Computed values

Nb5Si3 (pentaniobium trisilicide) [#69], Si-site Au (site 2 of 3), 1 in every 12 substituted | DFT-HSE06 | density of states within about 0.4 eV of the Fermi level 0.273 states/eV per atom
SrScSb [I4/mmm], neutral Sb vacancy, 30-atom cell | rev-vdW-DF2 | density of states within about 0.4 eV of the Fermi level 1.187 states/eV per atom
AlAu2Mn [#194] | DFT-HSE06 | density of states within about 0.4 eV of the Fermi level 0.201 states/eV per atom | spin polarisation near the Fermi level 10.70 % | largest spin moment on one atom 4.571 μB
Mo3VS4Te4 [Imm2] | r²SCAN+rVV10 | density of states within about 0.4 eV of the Fermi level 0.405 states/eV per atom